DFT results

1. Ta2MnAu9 in P4/mmm: PBEsol volume 17.1 Å³/atom